Formula	Symmetry	System	Functional	Remark	Result
tetragonal ordered CsSrP₀.₅As₀.₅	P4mm	substitutional silicon impurity at the arsenic site, 12.5% Si doping	LMBJ	-	total magnetization of the cell 1 Bohr magnetons
IrO2	P42/mnm	Re substituting for Ir, 1 in 8	HSEsol	doubtful	total magnetization of the cell 3.741 Bohr magnetons
rhombohedral BaCoO₃	R3̄m	neutral oxygen self-interstitial, cell size N_atoms = 30	HSE06	-	total magnetization of the cell 6 Bohr magnetons; largest local spin magnetic moment μ_spin 1.025 Bohr magnetons
monoclinic VSn₃S₆Se₂	Cm	neutral tin-site vacancy (next to 4 S and 2 Se), cell size N_atoms = 24	r2SCAN	-	total magnetization of the cell 0.000 Bohr magnetons; largest local spin magnetic moment μ_spin 0.000 Bohr magnetons
La3CrAlS7	P63	neutral S interstitial, 24-atom cell	r²SCAN+rVV10	-	total magnetization of the cell 8 Bohr magnetons; largest local spin magnetic moment μ_spin 3.431 Bohr magnetons
monoclinic In₃Al₃P₅Sb	Cm	neutral phosphorus-site vacancy (site 1 of 5), cell size N_atoms = 36	PBEsol	doubtful	total magnetization of the cell 0.249 Bohr magnetons; largest local spin magnetic moment μ_spin 0.019 Bohr magnetons
α-MoTe₂	-	substitutional vanadium impurity at the molybdenum site, site fraction 1/8	r2SCAN	-	total magnetization of the cell 0.917 Bohr magnetons; largest local spin magnetic moment μ_spin 0.903 Bohr magnetons
chalcopyrite CuInTe₂	-	substitutional hafnium impurity at the indium site, site fraction 1/8	r2SCAN	-	total magnetization of the cell 0.926 Bohr magnetons; largest local spin magnetic moment μ_spin 0.422 Bohr magnetons
triclinic AgZn₃InS₅	P1	substitutional antimony impurity at the sulfur site (site 2 of 10), site fraction 1/20	r²SCAN+D3(BJ)-ATM	-	total magnetization of the cell 1 Bohr magnetons; largest local spin magnetic moment μ_spin 0.269 Bohr magnetons
CuAu-ordered CuInS2	P-4m2	Co substituting for In, 1 in 8	HSE06	doubtful	total magnetization of the cell 2 Bohr magnetons
tetragonal Y₂CdSe₄	I4₁/amd	substitutional bismuth impurity at the selenium site, site fraction 1/16	HSE06	doubtful	total magnetization of the cell 1 Bohr magnetons; largest local spin magnetic moment μ_spin 0.366 Bohr magnetons
SrSiO3	Pm-3m	Ce substituting for Sr, 1 in 8	PBEsol	doubtful	total magnetization of the cell 1.477 Bohr magnetons; largest local spin magnetic moment μ_spin 1.061 Bohr magnetons
hexagonal MgLa₃AlS₇	P6₃	substitutional bromine impurity at the sulfur site (site 3 of 3), site fraction 1/14	LDA	doubtful	total magnetization of the cell 0.198 Bohr magnetons; largest local spin magnetic moment μ_spin 0.049 Bohr magnetons
Ga3AlB4N8	P3m1	Si substituting for B (site 2 of 4), 8.33% Si	revTPSS	doubtful: the moment doesn't fit the electron count, so bands are partly filled on this k-mesh	total magnetization of the cell 0.573 Bohr magnetons; largest local spin magnetic moment μ_spin 0.037 Bohr magnetons
chalcopyrite CdSiAs₂	-	substitutional zirconium impurity at the cadmium site, site fraction 1/8	r2SCAN	-	total magnetization of the cell 2 Bohr magnetons; largest local spin magnetic moment μ_spin 0.895 Bohr magnetons
ilmenite-type LiNbO3	R-3	Na substituting for Nb, 1 in 8	r²SCAN+rVV10	-	total magnetization of the cell 4 Bohr magnetons; largest local spin magnetic moment μ_spin 0.823 Bohr magnetons
La3MoO6	R-3	neutral La vacancy, 40-atom cell	TM	not the ground state	total magnetization of the cell 8.996 Bohr magnetons; largest local spin magnetic moment μ_spin 2.182 Bohr magnetons
Mg3CdZn4S8	Cm	neutral Cu interstitial, 32-atom cell	PBEsol	doubtful: the moment doesn't fit the electron count, so bands are partly filled on this k-mesh	total magnetization of the cell 0.667 Bohr magnetons; largest local spin magnetic moment μ_spin 0.100 Bohr magnetons
rhombohedral KNa₂AsI₆	R3	substitutional germanium impurity at the arsenic site, site fraction 1/4	PBEsol	-	total magnetization of the cell 1 Bohr magnetons; largest local spin magnetic moment μ_spin 0.175 Bohr magnetons
chalcopyrite CuGaS₂	-	substitutional germanium impurity at the gallium site, site fraction 1/8	AM05	doubtful	total magnetization of the cell 0.076 Bohr magnetons; largest local spin magnetic moment μ_spin 0.013 Bohr magnetons
tetragonal Li₄OBr₂	I4/mmm	substitutional zinc impurity at the lithium site (10-fold site), site fraction 1/36	rMS-RPBEl	-	total magnetization of the cell 1 Bohr magnetons; largest local spin magnetic moment μ_spin 0.284 Bohr magnetons
D022 VPt3	I4/mmm	In substituting for V, 1 in 9	PBEsol	doubtful: two programs disagree under PBEsol	total magnetization of the cell 0.001 Bohr magnetons; largest local spin magnetic moment μ_spin 0.000 Bohr magnetons
Ga2Te5	I4/m	Pb substituting for Ga, 1 in 16	r²SCAN+rVV10	-	total magnetization of the cell 1 Bohr magnetons; largest local spin magnetic moment μ_spin 0.113 Bohr magnetons
413 MAX phase Ti₄AlN₃	-	substitutional iron impurity at the titanium site (6-fold site), 12.5% Fe doping	GAM	-	total magnetization of the cell 4.036 Bohr magnetons; largest local spin magnetic moment μ_spin 3.454 Bohr magnetons
MgLa2GeO6	R-3	Ta substituting for Mg, 1 in 4	SOGGA	-	total magnetization of the cell 3 Bohr magnetons; largest local spin magnetic moment μ_spin 1.387 Bohr magnetons
tetragonal CrPt₆In	P4/mmm	neutral interstitial carbon, cell size N_atoms = 32	HSE06	doubtful	total magnetization of the cell 13.44 Bohr magnetons
monoclinic MgCdHgS₃	Cm	neutral mercury-site vacancy (site 2 of 2), cell size N_atoms = 24	r2SCAN	doubtful: the moment doesn't fit the electron count, so bands are partly filled on this k-mesh	total magnetization of the cell 1.778 Bohr magnetons; largest local spin magnetic moment μ_spin 0.405 Bohr magnetons
tetragonal VPt₄Ni₃	I4/mmm	neutral interstitial hydrogen, cell size N_atoms = 32	HISS	doubtful	total magnetization of the cell 19.09 Bohr magnetons
24R-SiC	R3m	substitutional lithium impurity at the silicon site (site 4 of 8), 12.5% Li doping	r2SCAN	doubtful: the moment doesn't fit the electron count, so bands are partly filled on this k-mesh	total magnetization of the cell 0.863 Bohr magnetons; largest local spin magnetic moment μ_spin 0.351 Bohr magnetons
monoclinic Sc₂I₃	C2/m	substitutional titanium impurity at the scandium site (4-fold site), 25% Ti doping	rVV10	-	total magnetization of the cell 1 Bohr magnetons; largest local spin magnetic moment μ_spin 0.805 Bohr magnetons
AlN	F-43m	Au substituting for Al, 1 in 16	LDA	-	total magnetization of the cell 2 Bohr magnetons; largest local spin magnetic moment μ_spin 0.481 Bohr magnetons
rock-salt MgO	-	substitutional rhodium impurity at the magnesium site, site fraction 1/27	r²SCAN+D3(BJ)-ATM	-	total magnetization of the cell 1 Bohr magnetons; largest local spin magnetic moment μ_spin 0.735 Bohr magnetons